Relaxed structures from a DFT study of the reaction O-Ti(C5Me5)(OMe)2* + H2O → O-Ti(C5Me5)(OH)(OMe)* + MeOH (co-reactant's ligand exchange; following O-H* + Ti(C5Me5)(OMe)3 → O-Ti(C5Me5)(OMe)2* + MeOH; the grafted Ti is bonded to one O of the surface) on hydroxylated anatase TiO2(001), with 4.7 terminal OH per nm²

They can include metastable forms and reference structures, such as a clean host or a free molecule. Learned potentials proposed many of the starting structures, and made any amorphous part.

A slab (C11H30O80Ti37), relaxed in r2SCAN+rVV10 with the first 63 atoms held:
158
Lattice="11.3252 0 0 0 11.3252 0 0 0 30" pbc="T T F"
H 8.209 0.358 6
H 1.219 0.565 6.51
H 5.074 3.08 6.616
O 7.602 0.597 6.709
H 11.316 2.146 6.725
O 0.296 0.587 6.818
O 3.492 0.589 6.821
H 3.692 1.567 6.768
H 7.426 2.144 6.76
O 11.254 3.138 6.788
O 4.137 3.077 6.883
O 7.269 3.125 6.881
O 0.017 5.879 7.621
O 3.733 5.895 7.627
O 7.56 5.909 7.598
O 11.28 9.149 7.622
O 3.805 9.166 7.598
O 7.571 9.197 7.658
Ti 11.31 4.165 8.206
Ti 3.755 10.856 8.22
Ti 7.536 10.867 8.233
Ti 3.772 4.221 8.28
Ti 7.527 4.213 8.252
Ti 11.322 10.812 8.269
Ti -0.001 7.499 8.414
Ti 3.772 7.538 8.405
Ti 7.549 7.511 8.417
O 9.453 11.131 8.65
O 5.666 11.151 8.643
O 1.91 3.917 8.657
O 9.411 4.004 8.693
O 5.644 4.198 8.778
O 5.663 7.532 8.775
O 9.434 7.519 8.785
O 1.884 7.566 8.78
O 1.871 10.9 8.752
O 3.765 3.738 10.233
O 7.541 3.722 10.218
O 11.323 3.737 10.187
O 7.551 11.246 10.197
O 11.315 11.25 10.237
O 3.781 11.277 10.204
O 3.774 7.502 10.328
O 7.546 7.479 10.333
O 11.324 7.494 10.337
Ti 1.874 3.714 10.639
Ti 9.431 3.734 10.633
Ti 5.655 11.305 10.639
Ti 9.438 11.298 10.65
Ti 5.659 3.75 10.664
Ti 1.887 7.501 10.727
Ti 5.658 7.518 10.728
Ti 9.437 7.51 10.728
Ti 1.89 11.271 10.658
O 1.876 1.839 11.058
O 5.665 1.846 11.06
O 9.434 1.844 11.06
O 1.883 5.615 11.093
O 5.657 5.632 11.125
O 9.435 5.617 11.103
O 1.894 9.389 11.119
O 5.66 9.404 11.093
O 9.427 9.398 11.096
O 5.652 11.284 12.597
O 9.436 11.299 12.631
O 1.864 3.727 12.673
O 5.67 3.728 12.695
O 9.438 3.724 12.679
O 1.898 7.513 12.668
O 5.672 7.516 12.701
O 9.411 7.508 12.697
O 1.888 11.295 12.656
Ti 1.886 9.415 13.038
Ti 5.661 9.41 13.033
Ti 9.429 9.412 13.029
Ti 5.656 1.829 13.069
Ti 1.874 1.862 13.102
Ti 9.434 1.851 13.109
Ti 1.887 5.615 13.091
Ti 5.679 5.592 13.139
Ti 9.415 5.585 13.121
O 3.775 9.413 13.435
O 11.321 9.414 13.419
O 7.543 9.452 13.429
O 3.765 1.841 13.503
O 7.543 1.844 13.52
O 3.781 5.602 13.549
O 11.309 5.642 13.522
O 11.323 1.826 13.557
O 7.553 5.615 13.591
O 5.645 1.354 14.945
O 1.871 6.041 14.975
O 1.88 9.386 14.986
O 5.662 9.432 14.991
O 9.434 9.447 14.972
O 9.409 1.625 15.062
O 1.914 1.688 15.084
O 5.653 5.798 15.128
O 9.461 5.752 15.129
Ti 11.32 9.427 15.339
Ti 3.771 9.395 15.354
Ti 7.551 9.434 15.352
Ti 3.78 1.372 15.458
Ti 7.523 1.401 15.479
Ti 11.317 1.433 15.538
Ti 3.753 6.066 15.502
Ti 11.323 6.101 15.469
Ti 7.55 6.051 15.613
O 3.785 7.757 16.138
O 7.576 7.773 16.114
O 11.277 7.77 16.1
O 3.721 11.038 16.145
O 0.01 11.058 16.139
O 7.569 11.051 16.18
O 4.199 2.543 16.821
O 7.179 2.564 16.791
H 7.392 3.526 16.935
H 3.677 4.008 16.917
O 0.437 5 16.915
O 3.41 4.975 16.887
O 11.288 2.457 16.967
H 5.162 2.59 16.996
H 0.05 3.444 17.036
H 1.404 4.966 17.069
O 7.568 5.127 17.129
H 5.948 7.63 17.887
H 10.682 5.76 18.201
H 4.88 6.277 18.24
H 9.622 1.648 18.532
O 9.933 6.228 18.611
C 5.499 7.048 18.691
Ti 8.434 5.216 18.873
O 8.985 3.528 18.981
H 7.486 8.957 18.961
H 4.849 4.347 19.071
H 4.831 7.715 19.246
H 8.04 1.737 19.343
C 9.046 2.166 19.301
H 9.15 8.491 19.332
C 6.522 6.468 19.6
C 8.129 8.513 19.721
H 5.926 3.131 19.757
C 5.465 4.107 19.937
C 7.671 7.142 20.089
C 6.486 5.169 20.189
H 9.54 2.024 20.266
H 8.12 9.174 20.593
H 4.794 3.99 20.793
C 8.342 6.272 20.989
C 7.605 5.056 21.06
H 10.271 7.18 21.096
H 7.453 2.977 21.569
C 9.593 6.605 21.727
C 7.911 3.893 21.941
H 8.984 3.719 22.032
H 10.119 5.709 22.059
H 9.37 7.203 22.616
H 7.524 4.066 22.95

A slab (C11H30O80Ti37), relaxed in r2SCAN+rVV10 with the first 63 atoms held:
158
Lattice="11.3252 0 0 0 11.3252 0 0 0 30" pbc="T T F"
H 8.209 0.358 6
H 1.219 0.565 6.51
H 5.074 3.08 6.616
O 7.602 0.597 6.709
H 11.316 2.146 6.725
O 0.296 0.587 6.818
O 3.492 0.589 6.821
H 3.692 1.567 6.768
H 7.426 2.144 6.76
O 11.254 3.138 6.788
O 4.137 3.077 6.883
O 7.269 3.125 6.881
O 0.017 5.879 7.621
O 3.733 5.895 7.627
O 7.56 5.909 7.598
O 11.28 9.149 7.622
O 3.805 9.166 7.598
O 7.571 9.197 7.658
Ti 11.31 4.165 8.206
Ti 3.755 10.856 8.22
Ti 7.536 10.867 8.233
Ti 3.772 4.221 8.28
Ti 7.527 4.213 8.252
Ti 11.322 10.812 8.269
Ti -0.001 7.499 8.414
Ti 3.772 7.538 8.405
Ti 7.549 7.511 8.417
O 9.453 11.131 8.65
O 5.666 11.151 8.643
O 1.91 3.917 8.657
O 9.411 4.004 8.693
O 5.644 4.198 8.778
O 5.663 7.532 8.775
O 9.434 7.519 8.785
O 1.884 7.566 8.78
O 1.871 10.9 8.752
O 3.765 3.738 10.233
O 7.541 3.722 10.218
O 11.323 3.737 10.187
O 7.551 11.246 10.197
O 11.315 11.25 10.237
O 3.781 11.277 10.204
O 3.774 7.502 10.328
O 7.546 7.479 10.333
O 11.324 7.494 10.337
Ti 1.874 3.714 10.639
Ti 9.431 3.734 10.633
Ti 5.655 11.305 10.639
Ti 9.438 11.298 10.65
Ti 5.659 3.75 10.664
Ti 1.887 7.501 10.727
Ti 5.658 7.518 10.728
Ti 9.437 7.51 10.728
Ti 1.89 11.271 10.658
O 1.876 1.839 11.058
O 5.665 1.846 11.06
O 9.434 1.844 11.06
O 1.883 5.615 11.093
O 5.657 5.632 11.125
O 9.435 5.617 11.103
O 1.894 9.389 11.119
O 5.66 9.404 11.093
O 9.427 9.398 11.096
O 5.643 11.294 12.62
O 9.425 11.288 12.618
O 1.884 3.729 12.673
O 5.662 3.73 12.691
O 9.419 3.726 12.683
O 1.883 7.512 12.671
O 5.679 7.516 12.701
O 9.422 7.507 12.695
O 1.887 11.292 12.653
Ti 1.884 9.413 13.038
Ti 5.659 9.416 13.031
Ti 9.427 9.408 13.028
Ti 5.642 1.84 13.103
Ti 9.413 1.843 13.086
Ti 1.88 1.857 13.1
Ti 1.888 5.609 13.09
Ti 5.686 5.592 13.126
Ti 9.428 5.585 13.127
O 3.771 9.419 13.428
O 7.545 9.446 13.427
O 11.318 9.423 13.428
O 3.753 1.843 13.54
O 7.532 1.836 13.523
O 11.31 1.831 13.51
O 3.798 5.638 13.535
O 11.322 5.617 13.53
O 7.548 5.622 13.598
O 5.647 1.535 15.022
O 9.424 1.504 15.004
O 1.901 6.01 14.982
O 1.88 9.387 14.989
O 5.659 9.418 14.98
O 9.431 9.415 14.98
O 1.849 1.665 15.068
O 9.462 5.794 15.105
O 5.654 5.734 15.162
Ti 3.77 9.412 15.347
Ti 7.546 9.407 15.348
Ti 11.317 9.421 15.344
Ti 3.762 1.406 15.528
Ti 7.528 1.38 15.495
Ti 11.301 1.413 15.467
Ti 0.027 6.102 15.489
Ti 3.785 6.082 15.481
Ti 7.57 6.027 15.607
O 7.544 7.738 16.115
O 3.81 7.753 16.119
O 11.302 7.776 16.125
O 0.002 11.068 16.127
O 3.74 11.03 16.152
O 7.539 11.017 16.169
O 11.09 2.608 16.846
O 3.804 2.448 16.938
O 7.576 2.486 16.864
O 3.369 4.983 16.914
H 3.678 3.437 16.984
H 7.543 3.472 16.954
H 0.17 4.126 16.976
O 0.324 5.115 16.975
H 2.419 5.025 17.139
O 7.681 5.083 17.132
H 10.249 2.701 17.334
H 6.081 7.601 18.095
H 10.555 6.225 18.194
H 4.914 6.294 18.3
H 5.191 4.13 18.433
O 9.806 6.542 18.73
Ti 8.529 5.236 18.846
C 5.575 6.974 18.832
O 9.622 3.764 18.94
H 0.008 2.693 19.33
H 5.997 2.845 19.318
C 5.546 3.834 19.417
H 4.945 7.632 19.439
H 7.505 8.79 19.649
C 6.532 6.228 19.697
C 10.727 3.486 19.776
H 0.026 4.378 19.897
C 6.505 4.832 19.971
H 4.666 3.73 20.061
H 9.102 8.319 20.23
C 7.619 6.792 20.41
C 8.031 8.222 20.416
H 8.043 2.447 20.717
H 10.391 3.153 20.762
C 7.559 4.54 20.885
C 8.257 5.75 21.144
H 7.812 8.684 21.384
C 7.802 3.193 21.478
H 10.223 6.517 21.508
H 6.906 2.846 21.999
C 9.443 5.953 22.026
H 8.615 3.212 22.204
H 9.873 5.009 22.359
H 9.167 6.524 22.918

A slab (C11H30O80Ti37), relaxed in r2SCAN+rVV10 with the first 63 atoms held:
158
Lattice="11.3252 0 0 0 11.3252 0 0 0 30" pbc="T T F"
H 8.209 0.358 6
H 1.219 0.565 6.51
H 5.074 3.08 6.616
O 7.602 0.597 6.709
H 11.316 2.146 6.725
O 0.296 0.587 6.818
O 3.492 0.589 6.821
H 3.692 1.567 6.768
H 7.426 2.144 6.76
O 11.254 3.138 6.788
O 4.137 3.077 6.883
O 7.269 3.125 6.881
O 0.017 5.879 7.621
O 3.733 5.895 7.627
O 7.56 5.909 7.598
O 11.28 9.149 7.622
O 3.805 9.166 7.598
O 7.571 9.197 7.658
Ti 11.31 4.165 8.206
Ti 3.755 10.856 8.22
Ti 7.536 10.867 8.233
Ti 3.772 4.221 8.28
Ti 7.527 4.213 8.252
Ti 11.322 10.812 8.269
Ti -0.001 7.499 8.414
Ti 3.772 7.538 8.405
Ti 7.549 7.511 8.417
O 9.453 11.131 8.65
O 5.666 11.151 8.643
O 1.91 3.917 8.657
O 9.411 4.004 8.693
O 5.644 4.198 8.778
O 5.663 7.532 8.775
O 9.434 7.519 8.785
O 1.884 7.566 8.78
O 1.871 10.9 8.752
O 3.765 3.738 10.233
O 7.541 3.722 10.218
O 11.323 3.737 10.187
O 7.551 11.246 10.197
O 11.315 11.25 10.237
O 3.781 11.277 10.204
O 3.774 7.502 10.328
O 7.546 7.479 10.333
O 11.324 7.494 10.337
Ti 1.874 3.714 10.639
Ti 9.431 3.734 10.633
Ti 5.655 11.305 10.639
Ti 9.438 11.298 10.65
Ti 5.659 3.75 10.664
Ti 1.887 7.501 10.727
Ti 5.658 7.518 10.728
Ti 9.437 7.51 10.728
Ti 1.89 11.271 10.658
O 1.876 1.839 11.058
O 5.665 1.846 11.06
O 9.434 1.844 11.06
O 1.883 5.615 11.093
O 5.657 5.632 11.125
O 9.435 5.617 11.103
O 1.894 9.389 11.119
O 5.66 9.404 11.093
O 9.427 9.398 11.096
O 1.89 11.288 12.644
O 5.644 11.291 12.613
O 9.439 11.293 12.622
O 1.879 3.731 12.675
O 5.67 3.736 12.692
O 9.419 3.732 12.682
O 1.881 7.509 12.676
O 5.673 7.518 12.698
O 9.415 7.51 12.695
Ti 1.882 9.41 13.036
Ti 5.657 9.415 13.029
Ti 9.431 9.413 13.026
Ti 1.888 1.844 13.105
Ti 5.649 1.836 13.097
Ti 9.433 1.846 13.103
Ti 1.874 5.598 13.089
Ti 5.677 5.592 13.123
Ti 9.414 5.585 13.123
O 3.77 9.436 13.43
O 11.319 9.438 13.425
O 7.543 9.471 13.422
O 7.545 1.85 13.526
O 3.772 1.871 13.529
O 11.324 1.861 13.533
O 3.784 5.643 13.539
O 11.305 5.638 13.531
O 7.54 5.638 13.6
O 5.656 1.449 14.993
O 1.891 1.53 15.025
O 9.43 1.516 15.019
O 1.875 5.941 15.006
O 1.877 9.351 14.99
O 5.662 9.37 14.983
O 9.431 9.393 14.973
O 9.445 5.767 15.125
O 5.644 5.746 15.158
Ti 3.769 9.387 15.347
Ti 7.547 9.414 15.339
Ti 11.318 9.412 15.346
Ti -0.001 1.393 15.499
Ti 3.778 1.359 15.512
Ti 7.539 1.381 15.485
Ti 0.006 6.088 15.491
Ti 3.772 6.052 15.483
Ti 7.554 6.035 15.612
O 3.779 7.721 16.116
O 7.575 7.744 16.13
O 11.266 7.749 16.147
O 3.761 10.984 16.171
O 7.554 11.007 16.175
O 11.319 11.014 16.164
O 7.474 2.512 16.826
O 3.844 2.418 16.907
O 0.005 2.485 16.87
O 3.391 4.945 16.928
H 3.729 3.407 16.963
H 0.109 3.475 16.966
H 7.486 3.492 16.955
O 0.305 5.035 16.976
H 2.439 4.939 17.142
O 7.569 5.128 17.167
H 11.068 5.431 17.706
H 5.948 7.621 17.842
H 4.815 6.333 18.248
H 10.027 7.21 18.447
O 9.949 6.255 18.529
H 9.913 1.817 18.629
C 5.481 7.083 18.667
H 7.831 8.774 18.733
H 4.863 4.335 18.929
Ti 8.407 5.25 18.874
O 9.098 3.629 19.048
H 4.861 7.802 19.212
H 8.264 1.767 19.292
C 9.235 2.267 19.356
C 6.481 6.473 19.581
H 5.906 3.124 19.655
C 5.434 4.096 19.824
C 8.039 8.527 19.776
H 9.102 8.687 19.964
C 6.437 5.159 20.133
C 7.62 7.133 20.104
H 9.649 2.146 20.361
H 7.497 9.253 20.39
H 4.726 3.972 20.649
C 7.528 5.032 21.04
C 8.268 6.245 21.012
H 10.2 7.158 21.228
H 7.401 2.936 21.473
C 9.502 6.542 21.795
C 7.802 3.852 21.907
H 8.869 3.706 22.077
H 10.026 5.63 22.082
H 9.256 7.083 22.715
H 7.33 3.984 22.886

A slab (C11H30O80Ti37), relaxed in r2SCAN+rVV10 with the first 63 atoms held:
158
Lattice="11.3252 0 0 0 11.3252 0 0 0 30" pbc="T T F"
H 8.209 0.358 6
H 1.219 0.565 6.51
H 5.074 3.08 6.616
O 7.602 0.597 6.709
H 11.316 2.146 6.725
O 0.296 0.587 6.818
O 3.492 0.589 6.821
H 3.692 1.567 6.768
H 7.426 2.144 6.76
O 11.254 3.138 6.788
O 4.137 3.077 6.883
O 7.269 3.125 6.881
O 0.017 5.879 7.621
O 3.733 5.895 7.627
O 7.56 5.909 7.598
O 11.28 9.149 7.622
O 3.805 9.166 7.598
O 7.571 9.197 7.658
Ti 11.31 4.165 8.206
Ti 3.755 10.856 8.22
Ti 7.536 10.867 8.233
Ti 3.772 4.221 8.28
Ti 7.527 4.213 8.252
Ti 11.322 10.812 8.269
Ti -0.001 7.499 8.414
Ti 3.772 7.538 8.405
Ti 7.549 7.511 8.417
O 9.453 11.131 8.65
O 5.666 11.151 8.643
O 1.91 3.917 8.657
O 9.411 4.004 8.693
O 5.644 4.198 8.778
O 5.663 7.532 8.775
O 9.434 7.519 8.785
O 1.884 7.566 8.78
O 1.871 10.9 8.752
O 3.765 3.738 10.233
O 7.541 3.722 10.218
O 11.323 3.737 10.187
O 7.551 11.246 10.197
O 11.315 11.25 10.237
O 3.781 11.277 10.204
O 3.774 7.502 10.328
O 7.546 7.479 10.333
O 11.324 7.494 10.337
Ti 1.874 3.714 10.639
Ti 9.431 3.734 10.633
Ti 5.655 11.305 10.639
Ti 9.438 11.298 10.65
Ti 5.659 3.75 10.664
Ti 1.887 7.501 10.727
Ti 5.658 7.518 10.728
Ti 9.437 7.51 10.728
Ti 1.89 11.271 10.658
O 1.876 1.839 11.058
O 5.665 1.846 11.06
O 9.434 1.844 11.06
O 1.883 5.615 11.093
O 5.657 5.632 11.125
O 9.435 5.617 11.103
O 1.894 9.389 11.119
O 5.66 9.404 11.093
O 9.427 9.398 11.096
O 5.605 11.3 12.615
O 9.464 11.293 12.613
O 1.878 3.728 12.672
O 5.606 3.72 12.672
O 9.485 3.714 12.661
O 1.878 7.516 12.673
O 5.721 7.52 12.715
O 9.383 7.508 12.715
O 1.892 11.288 12.655
Ti 1.883 9.412 13.042
Ti 5.711 9.415 13.043
Ti 9.376 9.406 13.045
Ti 5.604 1.839 13.072
Ti 9.455 1.839 13.059
Ti 1.886 1.862 13.082
Ti 1.88 5.619 13.095
Ti 5.701 5.581 13.119
Ti 9.416 5.57 13.128
O 7.535 1.819 13.441
O 3.783 9.402 13.43
O 11.305 9.403 13.432
O 7.545 9.557 13.441
O 0.013 1.776 13.501
O 3.736 1.807 13.535
O 7.551 5.509 13.515
O 11.319 5.644 13.532
O 3.791 5.667 13.512
O 5.64 1.691 15.014
O 9.44 1.669 14.996
O 1.901 5.973 14.993
O 1.883 9.412 15
O 5.68 9.533 15.005
O 9.41 9.55 15.015
O 1.859 1.784 15.105
O 5.644 5.593 15.147
O 9.46 5.592 15.132
Ti 3.78 9.443 15.316
Ti 11.3 9.439 15.316
Ti 7.536 1.618 15.359
Ti 3.795 6.065 15.449
O 7.589 7.623 15.446
Ti 0.008 1.456 15.465
Ti 3.765 1.464 15.544
Ti 0.007 6.054 15.502
Ti 7.538 9.513 15.481
Ti 7.567 5.898 15.589
O 3.869 7.758 16.034
O 11.256 7.767 16.047
O 0.033 11.113 16.096
O 3.743 11.088 16.13
O 7.526 11.304 16.083
O 7.611 3.22 16.343
O 11.013 2.616 16.891
O 3.393 5.026 16.945
O 3.874 2.481 16.991
H 10.069 2.817 16.979
H 6.925 3.423 16.993
H 3.737 3.468 17.032
H 0.202 4.11 17.02
O 0.366 5.095 16.985
H 2.431 5.03 17.122
O 7.51 5.892 17.425
O 7.424 9.08 17.483
H 7.286 9.907 17.958
Ti 7.828 7.377 18.449
H 0.302 7.565 18.38
H 4.075 6.85 18.527
H 4.382 8.581 18.471
O 9.604 7.442 18.551
H 5.187 4.92 18.751
C 10.874 7.286 19.119
C 4.409 7.702 19.116
H 6.64 4.179 19.43
H 11.04 6.242 19.393
H 5.656 10.254 19.374
C 5.837 4.891 19.626
C 5.761 7.483 19.701
C 6.385 6.238 19.95
H 3.678 7.865 19.916
H 10.985 7.922 20.002
H 7.221 10.577 20.146
H 8.849 4.76 20.193
C 6.615 8.51 20.199
C 6.313 9.971 20.199
H 5.249 4.504 20.463
C 7.637 6.493 20.587
C 7.759 7.903 20.768
H 9.318 9.397 20.83
C 8.604 5.438 21.014
H 5.797 10.261 21.12
H 9.537 5.869 21.373
C 8.848 8.644 21.468
H 8.183 4.831 21.821
H 9.63 7.976 21.823
H 8.444 9.169 22.339
